At the PBE0 level, a neutral Si vacancy in LuScSi2O7 (C2) (33-atom cell) (remark: doubtful) shows a calculated maximum gap around the Fermi energy of 3.467 eV.
At the DFT (PBE) level, the (001) surface of FeCoNi (P2/m) (12.3 Å film) shows a WF of 4.91 eV.
According to AM05, the (010) face of orthorhombic Al1 In2 N5 Sc2 (Imm2) (9.2 Å slab) has a valence band maximum below the vacuum level of 4.05 eV.
According to r2SCAN+D3(BJ)-ATM, Ga substituting for Si (site 1 of 2) in 4H-SiC (P63mc) (1 in 16) has a substitution energy E_sub of 2.61 eV.
According to DFT (PBE), the (010) face of cotunnite-type CaH2 (Pnma) (7.1 Å slab) has an E_vac − E_CBM of 1.40 eV.
At the HSE06@PBE level, the (11-20) surface of CuPt-ordered GaAlAs2 (R3m) (4.1 Å film) shows an E_vac − E_CBM of 3.41 eV.
At the r2SCAN meta-GGA level, monoclinic Mo1 O8 V2 (P2) shows a directionally averaged hole effective mass (harmonic mean) of 1.944 m_e.
At the MACE-MPA-0 (machine-learned potential) level, LuNbO4 (P2/c) shows a cell volume per atom of 12.1 Å³ per atom.